LiHg2InS4 in Pmn21 | r2SCAN | electron effective mass 0.17 m_e
RuNb3C2N2 in P3m1, keeping the TaNb3C2N2 lattice | r2SCAN | density of states within about 0.2 eV of the Fermi level 0.443 states/eV per atom
Pb5S2SeTe2 in I4mm, under biaxial strain of +2.4% in the (110) plane | BLYP | computed smallest direct gap 0.762 eV
Fe2InO in I41/amd | CHGNet 0.3.0 (machine-learned potential) (remark: not the ground state) | shear modulus (Hill average) 7.70 GPa | Young's modulus (Hill average) 22.41 GPa | Poisson's ratio (Hill average) 0.456 | longitudinal speed of sound in a polycrystal 4.021 km/s | transverse speed of sound in a polycrystal 1.149 km/s | elastic Debye temperature 150.9 K
Rb2PbSe2 in Ibam, keeping the Rb2PbTe2 lattice | HSE12 | computed smallest direct gap 2.315 eV
KMnAs in P4/nmm | r2SCAN+D3(BJ) (remark: not the ground state) | magnetic moment 0.86 μB/atom
Al3B4N6As in R3m, +1.6% biaxial (0001) strain at constant perpendicular cell length | r2SCAN | reflectance at 589 nm 13.17 % | refractive index at 589 nm 2.138 | extinction coefficient at 589 nm 0.044 | refractive index at 193 nm 2.901 | extinction coefficient at 193 nm 0.978
Ba3SiO in Imma | r2SCAN | formation energy -1.42 eV/atom
kotulskite (PdTe) in P63/mmc | r2SCAN (remark: without LO-TO splitting) | highest zone-center phonon 166 cm-1
MnFe2PtPd2 in C2/m, keeping the MnFe2PtNi2 lattice | PBEsol | magnetic moment 1.51 μB/atom
titanium disulphide in P63/mmc | HSE06+D3(BJ) (remark: doubtful) | computed band gap 0.50 eV [measured: TiS2 (C6 (CdI2 type), P-3m1): optical gap 0.7 eV (298 K, near-stoichiometric, slightly Ti-rich)]
Mg2Pb2Zn3S7 in Cm | MACE-MPA-0 (machine-learned potential) | formation energy -0.81 eV/atom
NiTaNb2W4 in C2/m, under biaxial strain of -3% in the (001) plane | r2SCAN | lattice constant a 5.347 Å | lattice constant b 8.752 Å | lattice constant c 5.631 Å | density 15.46 g/cm³ | mean distance to the nearest neighbour 2.673 Å | shortest distance from Ta to its first shell of neighbours 2.673 Å
Li4RhAg3 in R-3m | PET-MAD-S 1.6 (machine-learned potential) | shear modulus (Hill average) 17.34 GPa | Young's modulus (Hill average) 47.19 GPa | elastic constant C11 100.9 GPa | elastic constant C12 43.71 GPa | elastic constant C13 28.88 GPa | elastic constant C33 104.0 GPa
Ru3Te2 in R32 | r2SCAN | density of states within about 0.2 eV of the Fermi level 1.208 states/eV per atom
AlBiS in C2/m | LDA (remark: doubtful: it includes the strain energy of another functional's geometry) | formation energy -0.56 eV/atom